When α-Ga2O3 (R-3c) with Sn on 1.56% of the Ga sites (6.5×10²⁰ cm⁻³) (periodic array of neutral dopants, at the undoped r2SCAN lattice, site symmetry 3) is calculated with r2SCAN (remark: not checked against measurements), the mean radius R1 of the first coordination shell of Sn is 2.057 Å, the minimum nearest-neighbour distance of Sn is 2.007 Å, the largest distance from Sn to a nearest neighbor is 2.106 Å, the displacement of the Sn atom from its ideal lattice site is 0.01 Å and the average nearest-neighbor distance of the replaced atom in the undoped crystal is 1.999 Å.